DFT results

Formula; Symmetry; Functional; Fröhlich scattering fraction for holes in the impurity-free crystal at 600 K [%]; AMSET p-type PF_best/PF_worst at 600 K and the optimal doping for the best axis; p-type PF_max (AMSET, best axis, 600 K) [μW/(cm K²)]; AMSET-predicted p-type electrical conductivity at a carrier density of 10¹⁹ cm⁻³ and T = 600 K [S/cm]; AMSET carrier mobility at a p-type doping level of 10¹⁹ cm⁻³ and T = 600 K [cm²/Vs]
potassium monophosphide; P2_12_12_1, orthorhombic; AMSET without the carriers' screening of phonons (r2SCAN's bands fitted to HSE06's, with spin-orbit coupling); 97; 15.3; 8.5; 4; 2